Calculated properties

Crystal & Space group & lab value & Method & Result \\
\hline
monoclinic K2 S3 Zr1 & P2$_{1}$/m, No. 11 & - & rev-vdW-DF2 & density 2.94 g/cc; energy above the convex hull of competing phases -121 meV atom⁻¹ \\
orthorhombic B2 C1 Ti2 Zr1 & Cmmm, No. 65 & - & DFT-r2SCAN & density 5.29 g/cc; energy above the convex hull of competing phases 34 meV atom⁻¹; atomisation energy per atom 6.76 eV per atom; total density of states (TDOS) at E$_{F}$ 0.40 per eV per atom \\
cubic Cl6 Rb2 W1 & Fm$\bar{3}$m, No. 225 & - & DFT-PBE & density 3.48 g/cc; energy above the convex hull of competing phases -24 meV atom⁻¹; atomisation energy per atom 3.49 eV per atom; total density of states (TDOS) at E$_{F}$ 0.88 per eV per atom \\
triclinic Ag1 I4 Na2 & P$\bar{1}$, No. 2 & - & DFT-r2SCAN & density 4.53 g/cc; energy above the convex hull of competing phases 12 meV atom⁻¹; atomisation energy per atom 2.36 eV per atom \\
monoclinic Cl4 P1 & Cm, No. 8 & - & r2SCAN+D4 & density 1.96 g/cc; energy above the convex hull of competing phases 37 meV atom⁻¹ \\
tetragonal Nb1 Ni1 Pt1 & P4$_{2}$nm, No. 102 & - & DFT-r2SCAN & density 13.09 g/cc; energy above the convex hull of competing phases 28 meV atom⁻¹; atomisation energy per atom 6.10 eV per atom; total density of states (TDOS) at E$_{F}$ 0.49 per eV per atom \\
Bi(BF4)F2 & P4/nmm & - & DFT-r2SCAN & density 4.65 g/cc; atomisation energy per atom 4.52 eV per atom \\
CsKPd & P-62m & - & DFT-PBE & density 3.73 g/cc; atomisation energy per atom 1.70 eV per atom \\
trigonal Al2 C4 Mg1 Si2 & P$\bar{3}$m1, No. 164 & - & DFT-r2SCAN & density 3.11 g/cc; energy above the convex hull of competing phases 100 meV atom⁻¹; atomisation energy per atom 5.55 eV per atom \\
monoclinic Ca2 P2 S6 & P2$_{1}$/c, No. 14 & - & DFT-r2SCAN & density 2.50 g/cc; energy above the convex hull of competing phases -126 meV atom⁻¹; atomisation energy per atom 4.11 eV per atom \\
CoMnSe2 & Pc & - & r2SCAN+rVV10 & density 5.12 g/cc; energy above the convex hull of competing phases 93 meV atom⁻¹; atomisation energy per atom 3.99 eV per atom \\
trigonal F4 Na5 O2 Sc1 & P$\bar{3}$m1, No. 164 & - & DFT-r2SCAN & density 3.13 g/cc; energy above the convex hull of competing phases 3 meV atom⁻¹; atomisation energy per atom 4.55 eV per atom \\
tetragonal BiCoO$_{3}$ & P4mm, No. 99 & - & DFT-r2SCAN & density 8.00 g/cc; energy above the convex hull of competing phases 45 meV atom⁻¹; atomisation energy per atom 4.37 eV per atom \\
tetragonal B2 C2 Ca1 & I4/mcm, No. 140 & - & DFT-r2SCAN & density 2.68 g/cc; energy above the convex hull of competing phases 11 meV atom⁻¹; atomisation energy per atom 6.36 eV per atom; total density of states (TDOS) at E$_{F}$ 0.024 per eV per atom \\
CsTlPbO4 & P2/m & - & r2SCAN+rVV10 & density 7.24 g/cc; energy above the convex hull of competing phases 13 meV atom⁻¹; atomisation energy per atom 3.65 eV per atom \\
tetragonal As4 Ga4 In1 P1 & I$\bar{4}$, No. 82 & - & DFT-r2SCAN & density 5.18 g/cc; energy above the convex hull of competing phases 15 meV atom⁻¹; atomisation energy per atom 3.30 eV per atom \\
tetragonal Li1 Mn1 O2 Rb1 & I$\bar{4}$m2, No. 119 & - & DFT-r2SCAN & density 4.03 g/cc; energy above the convex hull of competing phases 35 meV atom⁻¹; atomisation energy per atom 4.01 eV per atom \\
monoclinic Ni2 Sn2 Y1 & P2$_{1}$/m, No. 11 & - & DFT-PBE & density 7.53 g/cc; energy above the convex hull of competing phases 21 meV atom⁻¹; atomisation energy per atom 4.50 eV per atom; total density of states (TDOS) at E$_{F}$ 0.57 per eV per atom \\
orthorhombic YVO$_{3}$ & - & - & DFT-r2SCAN & density 5.56 g/cc; energy above the convex hull of competing phases -42 meV atom⁻¹; atomisation energy per atom 6.77 eV per atom \\
Li2Hg3S4 & C2/m & - & r2SCAN+rVV10 & density 6.62 g/cc; energy above the convex hull of competing phases 59 meV atom⁻¹; atomisation energy per atom 2.58 eV per atom \\
Cs2NaAu3As2 & R-3m & - & r2SCAN+rVV10 & density 7.47 g/cc; atomisation energy per atom 3.05 eV per atom \\
monoclinic Cu3 In3 Mn2 Te8 & C2, No. 5 & - & DFT-r2SCAN & density 5.65 g/cc; energy above the convex hull of competing phases 22 meV atom⁻¹; atomisation energy per atom 3.12 eV per atom \\
orthorhombic Cl1 O4 S1 Sc1 & Pnma, No. 62 & - & r2SCAN+rVV10 & density 2.69 g/cc; atomisation energy per atom 5.18 eV per atom \\
cubic Ga1 Mn2 N4 & Fd$\bar{3}$m, No. 227 & - & DFT-r2SCAN & density 5.71 g/cc; energy above the convex hull of competing phases 154 meV atom⁻¹; atomisation energy per atom 4.44 eV per atom; total density of states (TDOS) at E$_{F}$ 0.06 per eV per atom \\
beta-PbF$_{2}$ & - & density = 7.66 g/cm³ (CaF2 type); PbF2 (phase not stated): cohesive energy = 3.51 eV per atom (heats of formation) & r2SCAN+rVV10 & density 7.96 g/cc; energy above the convex hull of competing phases 13 meV atom⁻¹; atomisation energy per atom 4.20 eV per atom \\
double perovskite Ba$_{2}$TmOsO$_{6}$ & - & - & DFT-r2SCAN & density 8.46 g/cc; energy above the convex hull of competing phases -96 meV atom⁻¹ \\
Zr2Fe3Al & R-3m & - & DFT-r2SCAN & density 6.81 g/cc; energy above the convex hull of competing phases 14 meV atom⁻¹; atomisation energy per atom 5.12 eV per atom; total density of states (TDOS) at E$_{F}$ 0.78 per eV per atom \\
EuIn2 & P6/mmm & - & DFT-PBE & density 7.51 g/cc; energy above the convex hull of competing phases 47 meV atom⁻¹; atomisation energy per atom 2.64 eV per atom; total density of states (TDOS) at E$_{F}$ 0.67 per eV per atom \\
monoclinic Cu2 Ir1 O3 & C2/m, No. 12 & - & DFT-r2SCAN & density 8.64 g/cc; energy above the convex hull of competing phases 113 meV atom⁻¹; atomisation energy per atom 4.54 eV per atom; total density of states (TDOS) at E$_{F}$ 0.31 per eV per atom \\
monoclinic F6 Mn1 Sn2 & C2/c, No. 15 & - & r2SCAN+U & density 3.28 g/cc; energy above the convex hull of competing phases 44 meV atom⁻¹ \\
tetragonal Cs1 Ni1 O2 & I$\bar{4}$2d, No. 122 & - & DFT-r2SCAN & density 5.30 g/cc; atomisation energy per atom 3.99 eV per atom \\
tetragonal Ag2 Cs4 F13 & P4/mmm, No. 123 & - & DFT-r2SCAN & density 4.46 g/cc; energy above the convex hull of competing phases 26 meV atom⁻¹; atomisation energy per atom 2.95 eV per atom \\